| Formula | System | Theory | Remark | Minimum formation energy among the sites for charge +1 [eV] | Formation energy at the most stable site in charge state -1 (hydride only at charge -1) [eV] |
|---|---|---|---|---|---|
| hydrogen interstitial in melt-quenched amorphous InGaZnO4 (270 K/ps) | 168-atom model no. 2, EF = E_CBM, chemical potential from ½H2 | HSE06 hybrid DFT | a learned potential made the glass; not checked against measurements | -1.16 | 0.52 |